## AlCd2AgSe4(1 1 0) (space group No. 121)
r²SCAN+rVV10 results
surface energy: 0.5 J m⁻²

## HfZr4O (space group C2/c), (71-1) surface
DFT (r2SCAN) results
surface energy: 2.0 J m⁻²

## ZnCd2S3(2 2 -1) (space group No. 9)
r²SCAN+rVV10 results
surface energy: 0.8 J m⁻²

## SnHg2SiAs4(1 2 1) (space group No. 82)
DFT (r2SCAN) results
surface energy: 0.5 J m⁻²

## Hf4CN3(01-15) (space group No. 166)
DFT (r2SCAN) results
surface energy: 2.0 J m⁻²

## CoTa4C2(1 3 1) (space group No. 63), NM calculation
DFT (r2SCAN) results
surface energy: 2.8 J m⁻²

## Al2CoFe4(01-18) (space group No. 166)
DFT (r2SCAN) results
surface energy: 2.2 J m⁻²

## SnCdP2 chalcopyrite(1 1 1)
r²SCAN+rVV10 results
remark: may be polar
surface energy: 0.9 J m⁻²

## CrO5P(0 0 1) (space group No. 85)
r²SCAN+rVV10 results
surface energy: 0.2 J m⁻²

## HfSc2N3(10-12) (space group No. 164)
DFT (r2SCAN) results
surface energy: 1.5 J m⁻²

## Cd5Au3Rb(1 1 1) (space group No. 63)
DFT (r2SCAN) results
remark: perhaps lowered by a distortion
surface energy: 0.5 J m⁻²

## Ca3YZn4 (space group Amm2), (211) surface
DFT (r2SCAN) results
surface energy: 0.8 J m⁻²